DFT results

Li$_2$CaGe$_2$Te$_4$ [R$\bar{3}$m]
functional: r2SCAN+rVV10
enthalpy of formation: -0.75 eV/atom